Computed values

With r2SCAN+SOC, we obtain for Si-site Sb (5-fold site) in Ni2ZrSi3 [No. 12] (1 in 24) a substitution energy E_sub of 1.4 eV.